When Na₂Cu₂(P₂O₇)F₂ (C2/c) is calculated with HSE06, the calculated energy gap is 4.47 eV. When Rb₃Cd₂FeCl₉ (C2/m) is calculated with HSE06, the calculated energy gap is 2.75 eV. We ran HSE06 on CrTeS (F-43m) and found that its calculated energy gap is 0.00 eV. We ran HSE06 on SrAg₂MnS₄ (I-42m) and found that its calculated energy gap is 0.00 eV. When LiPuOSe (P4/nmm) is calculated with HSE06, the calculated energy gap is 2.22 eV. When CsV₂O₅ (P2₁/c) is calculated with HSE06, the calculated energy gap is 3.27 eV. When Rb₃Ca₂H₇ (I4/mmm) is calculated with HSE06, the calculated energy gap is 4.36 eV. When Rb₂K₃IO₆ (C2/m) is calculated with r2SCAN, the calculated energy gap is 2.48 eV. We ran HSE06 on RbLu(NH₂)₄ (C2/c) and found that its calculated energy gap is 3.97 eV. When Ra₂ZnPoO₆ (Fm-3m) is calculated with HSE06, the calculated energy gap is 0.59 eV. When Y2Ni3CuP4 (P-4m2) is calculated with r2SCAN, the calculated energy gap is 0.00 eV. We ran HSE06 on Mg₃Sc₄S₈ (C2/m) and found that its calculated energy gap is 0.00 eV. When Ti₅NiSn₂ (Pm) is calculated with r2SCAN, the calculated energy gap is 0.00 eV. When Co₂VSi (P4/mmm) is calculated with r2SCAN, the calculated energy gap is 0.00 eV. We ran HSE06 on Cs₂Na(NH₂)₃ (P4₂/m) and found that its calculated energy gap is 3.06 eV. We ran HSE06 on Cu₂GaSbS₄ (Pmn2₁) and found that its calculated energy gap is 1.28 eV. We ran HSE06 on Y₂MoO₃(SeO₃)₃ (P-1) and found that its calculated energy gap is 4.18 eV. When KNa₂IrCl₆ (R3) is calculated with HSE06, the calculated energy gap is 3.81 eV. When Na(CH4ON2)Cl·H2O (C2) is calculated with HSE06, the calculated energy gap is 6.57 eV. We ran HSE06 on Rb3Ga2F9 (P63/mmc) and found that its calculated energy gap is 8.32 eV. When KCoMnCl₆ (P1) is calculated with HSE06, the calculated energy gap is 1.78 eV. When AuSe2 (P21/m) is calculated with HSE06, the calculated energy gap is 0.00 eV. When CaB₈O₁₁(OH)₄ (P2₁) is calculated with HSE06, the calculated energy gap is 7.26 eV. We ran HSE06 on KBrO₃ (R3m) and found that its calculated energy gap is 5.20 eV. When TiTeS (P3m1) is calculated with HSE06, the calculated energy gap is 0.00 eV. We ran HSE06 on TlSc₂I₆ (C2/m) and found that its calculated energy gap is 1.14 eV. When Ta₄CoGe (P4/mcc) is calculated with r2SCAN, the calculated energy gap is 0.00 eV. When Cs₃Rb₂IrO₆ (C2/m) is calculated with HSE06, the calculated energy gap is 0.98 eV. We ran HSE06 on Y₂HgOsO₈ (Cmmm) and found that its calculated energy gap is 1.34 eV. We ran r2SCAN on Sr₂(AsO₄)Br (Pbcm) and found that its calculated energy gap is 4.46 eV. When Ba₃Y₄Te₈ (C2/m) is calculated with r²SCAN+rVV10, the calculated energy gap is 0.00 eV. We ran r²SCAN+rVV10 on BOS (Pm) and found that its calculated energy gap is 0.00 eV.